DFT results

HSE06//r2SCAN+rVV10 gives the reaction N(surface) + 3 HF(g) → 3 F(surface) + NH3(g) on rearranged bare β-Si3N4(0001) after 3-for-1 replacement of nitrogen by fluorine (2.7 N replaced per nm²) (surface area of 1.50 nm² per cell) (remark: not checked against measurements; a rebuilt layer, which a real surface needn't reach; its edge-sharing tetrahedra may be unusually reactive; this coverage is unstable against its neighbours, or a lower structure was missed) a ΔE_r averaged over coverage from 0 to this value of -7.26 eV and an average reaction energy from 2.0 per nm² to this coverage of -2.02 eV.
rev-vdW-DF2//r2SCAN+rVV10 gives the reaction H2S(g) → S(surface) + H2(g) on bare Mo(100) following sulfur adsorption, 10.1 × 10¹⁴ cm⁻² S added (surface area of 0.79 nm² per cell) (remark: r2SCAN+rVV10 missed its lab check; r2SCAN+rVV10's magnetism here may be an artefact) a ΔE_r averaged over coverage from 0 to this value of -2.83 eV.
(RPA+rSE)@PBEsol//r2SCAN+rVV10 gives the reaction HF(g) → HF(surface, split or whole) on 4H-SiC(0001), with one H on each top Si atom, after adsorbing 2.0 HF per nm² (0.98 nm² cell) (remark: r2SCAN+rVV10 missed its lab check on metals; a rebuilt layer, which a real surface needn't reach; on the hexagonally stacked one of this polytype's two terraces) a ΔE_r averaged over coverage from 0 to this value of -0.96 eV.
HSE06//r2SCAN+rVV10 predicts that the reaction O(surface) + F2(g) → 2 F(surface) + 1/2 O2(g) on initially bare wurtzite ZnO(10-10) after substituting 2 F for each of 1.5 O per nm² (surface area of 1.34 nm² per cell) (remark: not checked against measurements) has a ΔE_r averaged over coverage from 0 to this value of -4.80 eV.
(RPA+rSE)@PBEsol//r2SCAN+rVV10 predicts that the reaction HCl(g) → HCl(surface, split or whole) on bixbyite-type In2O3(111) with 6.8 HCl per nm² adsorbed on the clean surface (surface area of 1.78 nm² per cell) (remark: not checked against measurements; a rebuilt layer, which a real surface needn't reach) has a ΔE_r averaged over coverage from 0 to this value of -1.40 eV.
r2SCAN+rVV10 predicts that the reaction HF(g) → HF(surface, split or whole) on initially bare AlN(10-10), after adsorbing 3.2 HF per nm² (0.93 nm² cell) (remark: not checked against measurements) has a ΔE_r averaged over coverage from 0 to this value of -3.76 eV and an average reaction energy from 2.2 per nm² to this coverage of -3.45 eV.
rev-vdW-DF2//r2SCAN+rVV10 gives the reaction H(surface) + HBr(g) → Br(surface) + H2(g) on Si(110) with one H on every top Si atom after H→Br exchange of 2.4 per nm² (surface area of 1.25 nm² per cell) (remark: r2SCAN+rVV10 missed its lab check on metals) a ΔE_r averaged over coverage from 0 to this value of -0.88 eV and an average reaction energy from 0.8 per nm² to this coverage of -0.88 eV.
HSE06//r2SCAN+rVV10 predicts that the reaction 1/2 F2(g) → F(surface) on initially bare Si0.5Ge0.5(100), with buckled dimers (p(2×2)), after adsorbing 9.8 F per nm² (1.23 nm² cell) (remark: r2SCAN+rVV10 missed its lab check on metals; a rebuilt layer, which a real surface needn't reach; one random arrangement of the alloy) has a ΔE_r averaged over coverage from 0 to this value of -4.41 eV and an average reaction energy from 8.2 per nm² to this coverage of -4.43 eV.
r2SCAN+rVV10 gives the reaction Br(g) → Br(surface) on initially bare Cu(110), after adsorbing 16.7 Br per nm² (0.72 nm² cell) (remark: this method missed its lab check; a rebuilt layer, which a real surface needn't reach) a ΔE_r averaged over coverage from 0 to this value of -2.64 eV.
RPBE//r2SCAN+rVV10 predicts that the reaction OH(surface) + HCl(g) → Cl(surface) + H2O(g) on hydroxylated monoclinic HfO2(-111), with 2.3 terminal OH and 2.3 bridging OH per nm², after replacing 1.5 OH per nm² by Cl (1.31 nm² cell) (remark: not checked against measurements) has a ΔE_r averaged over coverage from 0 to this value of -0.35 eV and an average reaction energy from 0.8 per nm² to this coverage of -0.45 eV.
rev-vdW-DF2//r2SCAN+rVV10 predicts that the reaction O(surface) + 2 HF(g) → 2 F(surface) + H2O(g) on F-substituted α-quartz SiO2(0001) (2.8 O nm⁻² removed from the clean siloxane surface, 2 F added per O removed) (surface area of 1.44 nm² per cell) (remark: not checked against measurements; a rebuilt layer, which a real surface needn't reach) has a ΔE_r averaged over coverage from 0 to this value of -1.27 eV and an average reaction energy from 1.4 per nm² to this coverage of -0.88 eV.
rev-vdW-DF2//r2SCAN+rVV10 gives the reaction OH(surface) + 1/2 Cl2(g) → Cl(surface) + 1/2 O2(g) + 1/2 H2(g) on hydroxylated β-Ga2O3(010) (starting terminal/bridging OH = 5.8/5.8 nm⁻²) with Cl substituting for OH at a coverage of 8.7 Cl nm⁻² (surface area of 1.37 nm² per cell) (remark: not checked against measurements; a rebuilt layer, which a real surface needn't reach) a ΔE_r averaged over coverage from 0 to this value of 1.42 eV.
rev-vdW-DF2//r2SCAN+rVV10 gives the reaction HBr(g) → Br(surface) + 1/2 H2(g) on bare buckled-dimer Ge(100), p(2×2) cell, following bromine adsorption to 6.3 × 10¹⁴ cm⁻² (surface area of 1.28 nm² per cell) (remark: r2SCAN+rVV10 missed its lab check on metals) a ΔE_r averaged over coverage from 0 to this value of -1.27 eV.
RPBE//r2SCAN+rVV10 predicts that the reaction HF(g) → HF(surface, split or whole) on initially clean α-Al2O3(0001) surface after adsorption of 7.3 HF molecules per nm² (surface area of 1.37 nm² per cell) (remark: not checked against measurements; a rebuilt layer, which a real surface needn't reach) has a ΔE_r averaged over coverage from 0 to this value of -1.61 eV and an average reaction energy from 5.1 per nm² to this coverage of -0.97 eV.
RPBE//r2SCAN+rVV10 gives the reaction HF(g) → F(surface) + 1/2 H2(g) on TiN(111), with a full layer of O in the places of the next N, after adsorbing 19.4 F per nm² (surface area of 0.93 nm² per cell) (remark: not checked against measurements; a rebuilt layer, which a real surface needn't reach) a ΔE_r averaged over coverage from 0 to this value of -0.53 eV.
r2SCAN+rVV10 gives the reaction Br(g) → Br(surface) on bare Al(110) following bromine adsorption, 13.3 × 10¹⁴ cm⁻² Br added (surface area of 0.90 nm² per cell) (remark: this method missed its lab check; a rebuilt layer, which a real surface needn't reach) a ΔE_r averaged over coverage from 0 to this value of -3.16 eV.
RPBE//r2SCAN+rVV10 predicts that the reaction O(surface) + 2 HCl(g) → 2 Cl(surface) + H2O(g) on Cl-substituted anatase TiO2(101), with 0.9 O/nm² of the initially bare surface replaced by 2 Cl per O (surface area of 1.16 nm² per cell) (remark: not checked against measurements) has a ΔE_r averaged over coverage from 0 to this value of -0.38 eV.
RPBE//r2SCAN+rVV10 gives the reaction 1/2 I2(g) → I(surface) on bare Ag(111) following iodine adsorption, 6.9 × 10¹⁴ cm⁻² I added (surface area of 0.86 nm² per cell) (remark: r2SCAN+rVV10 missed its lab check; a rebuilt layer, which a real surface needn't reach) a ΔE_r averaged over coverage from 0 to this value of -0.65 eV and an average reaction energy from 4.6 per nm² to this coverage of 0.03 eV.
RPBE//r2SCAN+rVV10 gives the reaction NH3(g) → N(surface) + 3/2 H2(g) on initially bare RuAl(110), after adsorbing 1.0 N per nm² (1.00 nm² cell) (remark: r2SCAN+rVV10 missed its lab check; r2SCAN+rVV10's magnetism here may be an artefact) a ΔE_r averaged over coverage from 0 to this value of 0.39 eV.
r2SCAN+rVV10 predicts that the reaction OH(surface) + 1/2 Cl2(g) → Cl(surface) + 1/2 O2(g) + 1/2 H2(g) on GaN(0001), with OH on three in four of the top Ga atoms and H2O on the rest, after replacing 5.7 OH per nm² by Cl (1.05 nm² cell) (remark: not checked against measurements; a rebuilt layer, which a real surface needn't reach; the polar slab has an unscreened field; the starting surface has a lower form) has a ΔE_r averaged over coverage from 0 to this value of 1.07 eV.
rev-vdW-DF2//r2SCAN+rVV10 gives the reaction HCl(g) → Cl(surface) + 1/2 H2(g) on bare Pt(110) following chlorine adsorption, 9.2 × 10¹⁴ cm⁻² Cl added (surface area of 0.87 nm² per cell) (remark: r2SCAN+rVV10 missed its lab check; its electronic state is in doubt; r2SCAN+rVV10's magnetism here may be an artefact) a ΔE_r averaged over coverage from 0 to this value of -0.71 eV.
r2SCAN+rVV10 gives the reaction H(g) → H(surface) on bare Ni(110) following hydrogen adsorption, 11.8 × 10¹⁴ cm⁻² H added (surface area of 0.68 nm² per cell) (remark: this method missed its lab check; its electronic state is in doubt) a ΔE_r averaged over coverage from 0 to this value of -2.85 eV.
r2SCAN+rVV10 gives the reaction O(g) → O(surface) on bare Ru(0001) following oxygen adsorption, 7.9 × 10¹⁴ cm⁻² O added (surface area of 0.76 nm² per cell) (remark: this method missed its lab check) a ΔE_r averaged over coverage from 0 to this value of -5.76 eV.